Ca5Ge3F (space group I4/mcm) was studied in Boltzmann equation in r2SCAN, where its wave-like tunneling fraction of the lattice thermal conductivity at room temperature from the Boltzmann transport equation with r2SCAN equals 11.38 % and its mean phonon Γ/ω (r2SCAN, 300 K) equals 2.7 %.

In2Ga4O9 (space group P-3c1) was studied in Boltzmann equation in r2SCAN, where its wave-like tunneling fraction of the lattice thermal conductivity at room temperature from the Boltzmann transport equation with r2SCAN equals 10.04 %, its κ_L,max/κ_L,min at room temperature (r2SCAN, BTE) equals 1.37, its lattice thermal conductivity along the least conductive direction at room temperature (r2SCAN) equals 6.35 W/(m·K), its mean ratio of phonon line width to phonon frequency at room temperature (DFT-BTE, r2SCAN) equals 2.33 % and its average lattice thermal conductivity at room temperature from the Boltzmann transport equation with r2SCAN equals 7.13 W/(m·K).

chalcopyrite ZnSiAs2 (space group I-42d) was studied in Boltzmann equation in r2SCAN, where its wave-like tunneling fraction of the lattice thermal conductivity at room temperature from the Boltzmann transport equation with r2SCAN equals 0.72 %, its κ_L,max/κ_L,min at room temperature (r2SCAN, BTE) equals 1.08, its lowest principal lattice thermal conductivity at room temperature from the phonon Boltzmann equation with r2SCAN force constants equals 20.92 W/(m·K), its mean ratio of phonon line width to phonon frequency at room temperature (DFT-BTE, r2SCAN) equals 0.46 %, its average lattice thermal conductivity at room temperature from the Boltzmann transport equation with r2SCAN equals 22.02 W/(m·K) and its direction-averaged κ_L (r2SCAN, 300 K, 20 nm grains) equals 3.71 W/(m·K). Measurements on ZnSiAs2 (I-42d) find a thermal conductivity of 14 W/(m K) (298 K).

SrZnO2 (space group Pnma) was studied in Boltzmann equation in r2SCAN, where its wave-like tunneling fraction of the lattice thermal conductivity at room temperature from the Boltzmann transport equation with r2SCAN equals 6.28 %, its κ_L,max/κ_L,min at room temperature (r2SCAN, BTE) equals 1.67, its lattice thermal conductivity along the least conductive direction at room temperature (r2SCAN) equals 3.90 W/(m·K), its mean ratio of phonon line width to phonon frequency at room temperature (DFT-BTE, r2SCAN) equals 2.70 % and its average lattice thermal conductivity at room temperature from the Boltzmann transport equation with r2SCAN equals 5.23 W/(m·K).

Within Boltzmann equation in r2SCAN, gamma-Ca2SiO4 (space group Pnma) is found to have a wave-like tunneling fraction of the lattice thermal conductivity at room temperature from the Boltzmann transport equation with r2SCAN of 5.75 %, a κ_L,max/κ_L,min at room temperature (r2SCAN, BTE) of 1.70, a lowest principal lattice thermal conductivity at room temperature from the phonon Boltzmann equation with r2SCAN force constants of 5.24 W/(m·K), a mean ratio of phonon line width to phonon frequency at room temperature (DFT-BTE, r2SCAN) of 1.45 % and an average lattice thermal conductivity at room temperature (r2SCAN) of 7.43 W/(m·K).

TiGe2O6 (space group C2/c) was studied in Boltzmann equation in r2SCAN, where its wave-like tunneling fraction of the lattice thermal conductivity at room temperature from the Boltzmann transport equation with r2SCAN equals 13.75 %, its κ_L,max/κ_L,min at room temperature (r2SCAN, BTE) equals 1.96, its lowest principal lattice thermal conductivity at room temperature from the phonon Boltzmann equation with r2SCAN force constants equals 2.48 W/(m·K), its mean phonon Γ/ω (r2SCAN, 300 K) equals 2.7 % and its average lattice thermal conductivity at room temperature from the Boltzmann transport equation with r2SCAN equals 3.36 W/(m·K).

Within Boltzmann equation in r2SCAN+rVV10, SnP2Se3S3 (space group R3) is found to have a wave-like tunneling fraction of the lattice thermal conductivity at room temperature from the Boltzmann transport equation with r2SCAN of 1.97 %, a κ_L,max/κ_L,min at room temperature (r2SCAN, BTE) of 3.61, a lowest principal lattice thermal conductivity at room temperature from the phonon Boltzmann equation with r2SCAN force constants of 1.21 W/(m·K), a mean ratio of phonon line width to phonon frequency at room temperature (DFT-BTE, r2SCAN) of 1.39 % and an average lattice thermal conductivity at room temperature from the Boltzmann transport equation with r2SCAN of 3.32 W/(m·K).

MgCrO4 (space group Cmcm) was studied in Boltzmann equation in r2SCAN, where its wave-like tunneling fraction of the lattice thermal conductivity at room temperature from the Boltzmann transport equation with r2SCAN equals 3.34 %, its lattice thermal conductivity anisotropy κ_max/κ_min at room temperature (r2SCAN) equals 1.81, its lattice thermal conductivity along the least conductive direction at room temperature (r2SCAN) equals 7.34 W/(m·K), its mean phonon Γ/ω (r2SCAN, 300 K) equals 1.5 % and its average lattice thermal conductivity at room temperature from the Boltzmann transport equation with r2SCAN equals 9.65 W/(m·K).